HfCp(NMe2)3 adsorbed on hydroxylated monoclinic ZrO2(-111), with 4.5 bridging OH per nm², coverage 0.75 per nm², intact by r2SCAN+rVV10 (remark: partly dissociated, with a bond stretched by over 18%; at best metastable, as a reacted form is lower in r2SCAN+rVV10; a bond of the surface opens) -> shortest bond from adsorbate Hf to surface O 2.09 Å, largest change in Hf-C bond length on adsorption 1.474 Å, largest change in Hf-N bond length on adsorption 0.189 Å, largest change in C-N bond length on adsorption 0.036 Å